Computed values

formula	space group	system	experimental value	theory	remark	formation energy [eV/atom]
Ag6O2ClBr	Cmmm, No. 65	-	-	DFT (PBEsol)	-	-0.1
W2Mo5	I4/mmm, No. 139	-	-	HSE06 hybrid DFT	-	0.0
BaAu2SiS3Se	P1, No. 1	P1 ordering, 40% unlike pairs	-	DFT-LDA	doubtful: it includes the strain energy of another functional's geometry	-0.9
AgZn2GaSe4	Pm	-	-	SG4	-	-0.5
In5BiS9	Cm	-	-	DFT-LDA	doubtful: it includes the strain energy of another functional's geometry	-0.7
Co2Cu4AgPt	Pmm2, No. 25	-	-	OFR2	doubtful: it includes the strain energy of another functional's geometry	0.1
PtTi2Se2Te4	P-6m2	-	-	rev-vdW-DF2	-	-0.4
CdSiO3	Pmma, No. 51	-	CdSiO3 (phase not stated): formation enthalpy -283.9 kcal/mol (298 K)	rev-vdW-DF2	-	-2.1
LuScSi2	Amm2, No. 38	-	-	DFT-LDA	doubtful: it includes the strain energy of another functional's geometry	-0.9
Lu2Co3NiSi4	I212121, No. 24	-	-	HSE06 hybrid DFT	doubtful: it includes the strain energy of another functional's geometry	-0.7
CrZrTaC3	Imm2, No. 44	-	-	mBEEF	doubtful: it includes the strain energy of another functional's geometry	-0.4
In2Ga3As4Sb	I-4m2, No. 119	-	-	PET-OMAD-S (machine-learned potential)	-	-0.2
SrMgCoGa2	P4/mmm, No. 123	ferromagnetic configuration	-	r2SCAN meta-GGA	doubtful: it includes the strain energy of another functional's geometry	-0.3
Hg8S6TeSe	Pm, No. 6	-	-	SevenNet-0 (machine-learned potential)	-	-0.1
TiNb4Mo5	P4/mmm	-	-	RPA@r2SCAN	-	-0.1
MgCdY6Zn4	P4/mmm, No. 123	-	-	DFT (PBEsol)	-	-0.3
Fe2Cr3O12	P21/c, No. 14	-	-	DFT (PBEsol)	not the ground state	-1.6
PdSnS4	P2/m, No. 10	-	-	optPBE-vdW	doubtful: it includes the strain energy of another functional's geometry	-0.4
NbMoAuAl5	Pmm2	-	-	DFT (PBEsol)	-	-0.4
In6Al2N3As5	R3m, No. 160	-	-	DFT (PBEsol)	-	0.0
NiCu6	R-3m, No. 166	-	-	DFT (PBEsol)	-	0.0
CuAl	Cmcm, No. 63	-	CuAl (C2/m): formation enthalpy -9.8 kcal/mol (298 K)	r2SCAN meta-GGA	-	-0.2
Pb2Al2O5	Immm	-	-	DFT-LDA	doubtful: it includes the strain energy of another functional's geometry	-1.9
MnCo3	P-6m2	-	-	rVV10	doubtful	0.0
CuNi2VS4	P-42m, No. 111	-	-	r2SCAN meta-GGA	-	-0.7
GeSb2Se4	I-4m2, No. 119	-	-	r2SCAN meta-GGA	-	-0.1
Mg2LaZnSb3	P63/mmc	-	-	DFT (PBEsol)	-	-0.5
BaCaPBr	R-3m, No. 166	-	-	r2SCAN meta-GGA	-	-1.8
Zr4Ti4CuAg3	I4mm, No. 107	-	-	SevenNet-l3i5 (machine-learned potential)	-	-0.1
C14H12Ag2F6N4S4	P-1	-	-	r2SCAN+D3(BJ)	-	-0.4
BaIrAlO6	P-31m, No. 162	-	-	vdW-DF	doubtful: it includes the strain energy of another functional's geometry	-1.8
CaIr2Ga2	P4/mbm, No. 127	-	-	rMS-RPBEl	-	-0.5